- tetragonal intermetallic Fe3Co2Ni3(110) (P4mm), 3.4-Å-thick slab: DFT-PBEsol γ_surf 2.7 J/m2
- trigonal intermetallic Sc3Pt2Ag3 (P31m), neutral Va_{Ag} defect, supercell size: 24 atoms, reference: pure elements: r2SCAN+SOC (remark: doubtful: it includes the strain energy of another functional's geometry) E_f 1.2 eV
- tetragonal hafnium diantimonide (HfSb2) (P4/nmm), neutral Sb_{Hf} defect, 24 atoms/cell: TASK D(E) averaged from about 0.4 eV below to about 0.4 eV above E_F 0.327 states/eV per atom
- monoclinic Hg3Zn3SeTe5 (Pm), Cu_{Hg} defect (site 3 of 3), 1 of 6 replaced: DFT-HSE06 theoretical widest band gap in the vicinity of the Fermi level 0.654 eV, theoretical HOMO-LUMO energy gap ΔE_HL 0.000 eV
- hexagonal intermetallic Ca3CoIn3Sn2 (P-62m), Cd_{Sn} defect, 1 of 6 replaced: DFT-HSE06 D(E) averaged from about 0.4 eV below to about 0.4 eV above E_F 0.338 states/eV per atom
- monoclinic TaCrB2 (tantalum chromium boride) (Pm): DFT-r2SCAN D(E) averaged from about 0.4 eV below to about 0.4 eV above E_F 0.475 states/eV per atom
- monoclinic YClBr2 (C2/m): r2SCAN+D3(BJ) (remark: doubtful) electron effective mass m* 1.33 m_0
- tetragonal intermetallic Ir3Ni4 (I4/mmm), Ru_{Ir} defect (next to 8 Ir and 4 Ni), 1 of 15 replaced: r2SCAN+rVV10 D(E) averaged from about 0.4 eV below to about 0.4 eV above E_F 1.399 states/eV per atom
- orthorhombic intermetallic Ta5W(100) (Cmmm), 13.8-Å-thick slab: HISS D(E) averaged from about 0.2 eV below to about 0.2 eV above E_F 0.943 states/eV per atom
- orthorhombic Hg6Zn5CdSe4Te8 (Fmm2): PET-MAD-S 1.6 (machine-learned potential) atomic volume 30 Å³ per atom
- monoclinic hafnium(IV) selenide (HfSe2) (C2/m): GLLB-SC (remark: doubtful) electron effective mass m* 0.46 m_0
- tetragonal MgMnGe (magnesium manganese germanide) (P4/nmm), (100) slab, 9.6-Å-thick slab: DFT (LDA) work function Φ 4.2 eV
- tetragonal intermetallic Mg4CuZn(100) (I422), 13.1-Å-thick slab: DFT-PBEsol γ_surf 1.0 J/m2
- monoclinic ordered In2S1.5Se1.5 (C2): DFT-HSE06 shortest interatomic distance 2.542 Å
- monoclinic H4MnO2Br2 (C2/m), neutral Va_{H} defect, 36 atoms/cell: DFT-HSE06 (remark: not the ground state) theoretical HOMO-LUMO energy gap ΔE_HL 2.044 eV, total spin magnetic moment of the cell 19 Bohr magnetons, largest atomic spin magnetic moment 4.578 Bohr magnetons
- orthorhombic YWC2 (yttrium tungsten carbide) (Pnma), (110) slab, 7.2-Å-thick slab: DFT-r2SCAN work function Φ 3.8 eV
- chalcopyrite copper indium selenide (I-42d), Co_{In} defect, 1 of 10 replaced: HSEsol (remark: doubtful: the moment doesn't fit the electron count, so bands are partly filled on this k-mesh) theoretical widest band gap in the vicinity of the Fermi level 0.782 eV, theoretical HOMO-LUMO energy gap ΔE_HL 0.000 eV, total spin magnetic moment of the cell 2.25 Bohr magnetons, largest atomic spin magnetic moment 2.505 Bohr magnetons; vs experiment: undoped CuInSe2 (chalcopyrite, I-42d): band gap = 1.02 eV (300 K)
- BaLa3Mg10Si6 (I4mm): MACE-MPA-0 (machine-learned potential) ΔH_f -0.3 eV atom⁻¹
- akimotoite (magnesium metasilicate) (R-3), Y_{Mg} defect, 1 of 8 replaced: r2SCAN+D3(BJ)-ATM (remark: doubtful: the run may have ended in a false, metastable or unconverged electronic or spin state) total spin magnetic moment of the cell 0.926 Bohr magnetons, largest atomic spin magnetic moment 0.329 Bohr magnetons
- orthorhombic intermetallic BaSrPt2Sn6 (Amm2): SevenNet-l3i5 (machine-learned potential) atomic volume 28 Å³ per atom
- monoclinic MgSnZn2O4 (magnesium tin zinc oxide) (Cm), (010) slab, 8.4-Å-thick slab: SG4 EA 2.9 eV
- tetragonal intermetallic ZrTaIr6 (P4/mmm), neutral Zr_{Ir} defect (site 1 of 2), 32 atoms/cell: r2SCAN+SOC D(E) averaged from about 0.4 eV below to about 0.4 eV above E_F 0.522 states/eV per atom
- Sc3CoIn2 (P4/mmm), neutral Sc vacancy (12-fold site), 24-atom cell: DFT-HSE06 (remark: doubtful) D(E) averaged from about 0.4 eV below to about 0.4 eV above E_F 0.296 states/eV per atom
- Zr4Zn6Al3Sn3 (Fmmm): SevenNet-l3i5 (machine-learned potential) speed of sound (shear waves, polycrystal) 2.064 km s⁻¹, Debye temperature Θ_D from the average sound velocity 262.5 K